Simulation summary

TiAs in P6₃/mmc (structure optimized with r2SCAN) was studied in r²SCAN + Boltzmann transport with a constant relaxation time (remark: this method missed its lab check on Hall coefficients for a constant mean free path), where its weak-field ordinary Hall coefficient at 295 K with the magnetic field along the a axis equals -1.04 ×10⁻¹⁰ m³/C, its normal Hall coefficient at 295 K in a weak magnetic field parallel to c (negative for n-type conduction) equals -1.75 ×10⁻¹⁰ m³/C and its ordinary R_H at 295 K (low-field limit, directional average, negative if electron-like) equals -1.28 ×10⁻¹⁰ m³/C.
The reaction Hf(NMe2)4 → C8H23HfN4* + H* (by C-H scission; Hf(NMe2)4 = tetrakis(dimethylamido)hafnium) on Mo(110) (clean surface) (1.12 nm² surface unit cell, gas-phase pressure of 10 Pa) was studied in transition-state theory on optB88-vdW//r²SCAN+rVV10 (remark: r2SCAN+rVV10 missed its lab check on sticking probabilities), where its Arrhenius activation energy for reaction from the adsorbed state (250 °C) equals 0.36 eV, its log10 of the first-order rate constant for reaction of the adsorbed species, in s⁻¹, at 250 °C equals 9.7, its lg(k_rev/s⁻¹), T = 250 °C equals 2.8 and its log10 of the probability of reaction per gas-surface collision at 250 °C equals 0.0.
An O atom (bonded to H and C) of intact adsorbed EtCOOH on bare Rh(111) slab (surface concentration Γ = 1.01 nm⁻²) was studied in r²SCAN on r²SCAN+rVV10 geometries, where its Bader effective charge of oxygen in the ground state equals -1.23 e, its QTAIM charge of O in the presence of the core hole, including the hole's charge equals -0.79 e and its increase in the adsorbate's Bader electron population with the core hole (an overestimate of the charge transfer) equals 0.57.
Within DD-PBE0 on HSE06 geometries, a silver–hydrogen defect pair (Ag_{Si}–Hᵢ) in diamond cubic Si in Fd3̄m (charge +1, spin 1/2, about C1 symmetry, nucleus: Si with 4 Si at 2.36 to 2.37 Å, 3.76 Å from the atom with the most spin) is found to have a Voronoi spin population of the atom of 0.031 electrons.
A C atom (in C2H2; bonded to H and C, and to Al of the surface) of reacted C2H2 (turned into C2H3O (with OH from the slab, on Al)) on amorphous Al₂O₃ with 7.2 OH groups/nm² (surface concentration Γ = 0.90 nm⁻²) was studied in HSE06 ΔSCF on r²SCAN+rVV10 geometries (remark: one small patch, and a learned potential made the glass; the surface is metastable, as it has a lower form; other products may be lower), where its C 1s core-level binding energy (CLBE, from the surface's pre-adsorption vacuum level, aligned to one measured peak) equals 288.18 eV.
gaseous ZrBr3 (name: zirconium tribromide) was studied in r²SCAN-D4//ωB97X-D3(BJ) (remark: not checked against measurements), where its IE_ad equals 7.59 eV and its EA_vert equals 1.24 eV.
CH₃CF₃ → CF₃ + CH₃ (gas phase) (parent molecule: 1,1,1-trifluoroethane) was studied in CCSD(T)//ωB97X-D3(BJ) (remark: not checked against measurements), where its bond strength (BDE, 0 K) equals 4.38 eV.
a wurtzite-type Al₀.₆₇Sc₀.₃₃N(0001) capacitor with N-terminated VN(111) electrodes at zero bias (film thickness 8 cation planes, less abundant cation ordered in zigzag chains, rock-salt-structured VN strained in-plane to match the film, atomically sharp interfaces, single-domain state) was studied in r²SCAN+rVV10 (remark: the same calculation in HSE06 missed its lab check; an electrode reconstructed; sensitive to spin), where its electron injection barrier at the electrode from which the polarization points away equals 2.29 eV, its electron Schottky barrier height with polarization pointing toward the interface equals 2.23 eV, its φ_Bp at the interface where P points from the electrode into the film equals 0.90 eV and its Φ_p (P pointing toward the interface) equals 0.96 eV.
Si-Sn bond oxidation in SiGeSn (modeled as a SiH₃-SnH₃ cluster) by peracetic acid (PAA) in aqueous solution (oxidation by a one-step mechanism, 1 mol dm⁻³ etchant, 3 explicit water molecules added) was studied in PBE0-D3(BJ)/SMD//B3LYP-D4 (remark: this method missed its lab check), where its Gibbs free energy barrier at 25 °C (largest rise from the reactants or any preceding minimum) equals 93.7 kJ mol⁻¹ and its per-bond log10 TST rate (rate in s⁻¹) for 1 M etchant at T = 25 °C equals -3.6.
the gas-phase reaction Zn(C2H5)I → ZnI + C2H5 was studied in a collision-limit estimate on PBE0-D3(BJ) with Lindemann falloff (remark: not checked against measurements), where its log10(k_max / s⁻¹) at 300 °C in 100 Pa N₂, with k_max an upper bound on the rate constant equals -6.3.
Within ωB97M-V/SMD//B3LYP-D4, the aqueous cleavage of the Ge-H bond of GeH(GeH3)F-H (a cluster model of germanium) by HF (3 further explicit waters, etchant at 1 mol/L, associative path) (remark: this method missed its lab check; ωB97M-V's barriers for Ge and SiGe are far above those from measured etch rates) is found to have a Gibbs free energy barrier at 25 °C (largest rise from the reactants or any preceding minimum) of 126.5 kJ mol⁻¹, a per-bond log10 TST rate (rate in s⁻¹) for 1 M etchant at T = 25 °C of -9.4 and a log_10 of the per-bond second-order Eyring rate constant (M⁻¹ s⁻¹) at 25 °C in the dilute limit of -9.4.
The reaction [C2H3O2]* + MoCl5 → Cl* + [C2H3O2]MoCl4* at a full inhibitor layer of acetic acid (bound by AcOH + OH* → C2H3O2* + H2O; 5.6 per nm²), less one molecule per cell, on native copper oxide modeled as Cu₂O(100) with 5.6 bridging OH nm⁻² (1.43 nm² periodic slab model) was studied in optB88-vdW//r²SCAN+rVV10 (remark: not checked against measurements; in the adsorbed product the ligand only bridges to the surface), where its reaction energy from the separated reactants to the adsorbed products equals -1.34 eV.
gaseous CrCp2⁺ (quartet, cation of: bis(cyclopentadienyl)chromium) was studied in ωB97X-D3(BJ), where its zero-point energy equals 4.669 eV.
Within DFT-HSE06, an O atom (bonded to 1 H at 0.99 Å and 2 Si at 1.74 to 1.88 Å; bonded to the added H; 1.0 Å into the amorphous SiO2 from the interface) at interstitial H (charge +1; 1.3 Å into the amorphous SiO2 from the interface) in a stack of SiO₂ layer on the (110) surface of silicon (remark: one small model of the interface) is found to have a ground-state O partial charge from intrinsic atomic orbitals of -0.74 e.
the gas-phase dissociative electron attachment e⁻ + GaMe(OH)2 → Ga(OH)2 + CH3⁻ was studied in PBE0-D3(BJ)//ωB97X-D3(BJ) (remark: not checked against measurements), where its thermochemical reaction threshold ΔE(0 K) equals 3.21 eV.
the Al vacancy on Al/Y-terminated C15 Al2Y(110) (ideal surface with the energetically preferred termination) was studied in RPBE (remark: not checked against measurements; its lowest form is Y vacancy plus Y on Al's site; uses lower magnetic states in which it wasn't relaxed; this ideal face wouldn't be stable in equilibrium), where its effective formation energy at 300 °C relative to the stoichiometric bulk crystal equals 0.47 eV.